Simulation summary

| Compound | Space group | Functional | Result |
|---|---|---|---|
| La₆Pt₂In | C2/m, No. 12 | DFT (r2SCAN) | average Bader volume of La 27.2 Å^3; average Bader volume of Pt 29.7 Å^3; average Bader volume of In 46.3 Å^3 |
| CrRuF₆ | R-3, No. 148 | r²SCAN+U | average Bader volume of Cr 7.5 Å^3; average Bader volume of Ru 11.9 Å^3; average Bader volume of F 12.7 Å^3 |
| CaZn₃ | Pnma, No. 62 | DFT (r2SCAN) | average Bader volume of Ca 13.9 Å^3; average Bader volume of Zn 20.4 Å^3 |
| Pb₂CoPaS₅ | Cmc2₁, No. 36 | DFT (r2SCAN) | average Bader volume of Pb 24.5 Å^3; average Bader volume of Co 13.3 Å^3; average Bader volume of Pa 18.6 Å^3; average Bader volume of S 26.7 Å^3 |
| HfZrTiNi2Pd2As4 | Pm | DFT (r2SCAN) | average Bader volume of Hf 13.6 Å^3; average Bader volume of Zr 13.5 Å^3; average Bader volume of Ti 10.7 Å^3; average Bader volume of Ni 13.1 Å^3; average Bader volume of Pd 18.0 Å^3; average Bader volume of As 20.6 Å^3 |
| CuZnAs2O7 | P21/c | r²SCAN+U | average Bader volume of Cu 10.4 Å^3; average Bader volume of Zn 9.3 Å^3; average Bader volume of As 7.5 Å^3; average Bader volume of O 14.0 Å^3 |
| CuFeCr₂O₇ | P1, No. 1 | r²SCAN+U | average Bader volume of Cu 10.1 Å^3; average Bader volume of Fe 7.8 Å^3; average Bader volume of Cr 7.5 Å^3; average Bader volume of O 13.7 Å^3 |
| Pt₄Cu₃Al₂ | P-3m1, No. 164 | DFT (r2SCAN) | average Bader volume of Pt 20.0 Å^3; average Bader volume of Cu 10.8 Å^3; average Bader volume of Al 4.8 Å^3 |
| Ba₃CdTc₂O₉ | P-3m1, No. 164 | DFT (r2SCAN) | average Bader volume of Ba 21.8 Å^3; average Bader volume of Cd 12.7 Å^3; average Bader volume of Tc 9.6 Å^3; average Bader volume of O 12.4 Å^3 |
| LaPd₂In | P6₃/mmc, No. 194 | DFT (r2SCAN) | average Bader volume of La 21.9 Å^3; average Bader volume of Pd 22.4 Å^3; average Bader volume of In 21.6 Å^3 |
| La2Pd3GeSi4 | P-4m2 | DFT (r2SCAN) | average Bader volume of La 20.9 Å^3; average Bader volume of Pd 20.4 Å^3; average Bader volume of Ge 18.9 Å^3; average Bader volume of Si 15.9 Å^3 |
| Y₂Ir₄ZnSi₃ | P-4m2, No. 115 | DFT (r2SCAN) | average Bader volume of Y 14.4 Å^3; average Bader volume of Ir 23.6 Å^3; average Bader volume of Zn 11.9 Å^3; average Bader volume of Si 10.8 Å^3 |
| Pb₂Ga(SeO₃)₂BrF₂ | P2₁, No. 4 | DFT (r2SCAN) | average Bader volume of Pb 22.3 Å^3; average Bader volume of Ga 6.8 Å^3; average Bader volume of Se 15.0 Å^3; average Bader volume of Br 33.0 Å^3; average Bader volume of O 13.9 Å^3; average Bader volume of F 14.6 Å^3 |
| Sn2P2Se6 | P21/c | r²SCAN+rVV10 | average Bader volume of Sn 24.2 Å^3; average Bader volume of P 14.7 Å^3; average Bader volume of Se 30.1 Å^3 |
| Ba₂AuZnN | P2₁/m, No. 11 | r²SCAN+rVV10 | average Bader volume of Ba 28.1 Å^3; average Bader volume of Au 36.6 Å^3; average Bader volume of Zn 17.9 Å^3; average Bader volume of N 18.7 Å^3 |
| Pd₄Pt₅Zn₂ | C2/m, No. 12 | DFT (r2SCAN) | average Bader volume of Pd 14.6 Å^3; average Bader volume of Pt 16.6 Å^3; average Bader volume of Zn 10.6 Å^3 |
| cuspidine-type Nd₄Ga₂O₉ | - | DFT (r2SCAN) | average Bader volume of Nd 17.2 Å^3; average Bader volume of Ga 9.8 Å^3; average Bader volume of O 16.2 Å^3 |
| NaPbAuS₂ | P2/c, No. 13 | r²SCAN+rVV10 | average Bader volume of Na 9.0 Å^3; average Bader volume of Pb 25.8 Å^3; average Bader volume of Au 28.9 Å^3; average Bader volume of S 29.2 Å^3 |
| SrPd₂GaSb | P4/nmm, No. 129 | DFT (r2SCAN) | average Bader volume of Sr 18.9 Å^3; average Bader volume of Pd 22.6 Å^3; average Bader volume of Ga 17.8 Å^3; average Bader volume of Sb 26.1 Å^3 |
| La₂PdAu₃Al₄ | P-4m2, No. 115 | DFT (r2SCAN) | average Bader volume of La 22.2 Å^3; average Bader volume of Pd 25.3 Å^3; average Bader volume of Au 32.8 Å^3; average Bader volume of Al 9.2 Å^3 |
| Y₃Pd₄Al₇ | C2/m, No. 12 | DFT (r2SCAN) | average Bader volume of Y 15.5 Å^3; average Bader volume of Pd 30.4 Å^3; average Bader volume of Al 12.6 Å^3 |
| La₃IrIn | P2₁/m, No. 11 | DFT (r2SCAN) | average Bader volume of La 27.7 Å^3; average Bader volume of Ir 30.9 Å^3; average Bader volume of In 42.4 Å^3 |
| Sr₂Pd₆BiSb | C2/m, No. 12 | DFT (r2SCAN) | average Bader volume of Sr 20.1 Å^3; average Bader volume of Pd 23.0 Å^3; average Bader volume of Bi 28.3 Å^3; average Bader volume of Sb 24.6 Å^3 |
| gamma-Ag₅Zn₈ | - | DFT (r2SCAN) | average Bader volume of Ag 17.5 Å^3; average Bader volume of Zn 14.1 Å^3 |
| La₂TaS₆ | P2₁/c, No. 14 | DFT (r2SCAN) | average Bader volume of La 20.3 Å^3; average Bader volume of Ta 11.7 Å^3; average Bader volume of S 26.4 Å^3 |
| In₈GaBi₂ | C2/m, No. 12 | DFT (r2SCAN) | average Bader volume of In 27.4 Å^3; average Bader volume of Ga 21.7 Å^3; average Bader volume of Bi 34.3 Å^3 |
| AuBr3 | P21/c | r²SCAN+rVV10 | average Bader volume of Au 21.1 Å^3; average Bader volume of Br 32.6 Å^3 |
| TbPaSe4 | C2/m | r²SCAN+rVV10 | average Bader volume of Tb 17.1 Å^3; average Bader volume of Pa 20.0 Å^3; average Bader volume of Se 36.0 Å^3 |
| Ca4GaSi3 | Pmm2 | DFT (r2SCAN) | average Bader volume of Ca 15.3 Å^3; average Bader volume of Ga 32.9 Å^3; average Bader volume of Si 33.7 Å^3 |
| Zn2(O2)F4 | C2/m | r²SCAN+rVV10 | average Bader volume of Zn 8.8 Å^3; average Bader volume of O 15.0 Å^3; average Bader volume of F 13.3 Å^3 |
| Rb₂Li₂ZrSe₄ | C2/m, No. 12 | r²SCAN+rVV10 | average Bader volume of Rb 27.7 Å^3; average Bader volume of Li 3.5 Å^3; average Bader volume of Zr 13.9 Å^3; average Bader volume of Se 38.0 Å^3 |
| Nb₂Ni₃Ge | P6₃/mmc, No. 194 | DFT (r2SCAN) | average Bader volume of Nb 14.3 Å^3; average Bader volume of Ni 12.2 Å^3; average Bader volume of Ge 14.4 Å^3 |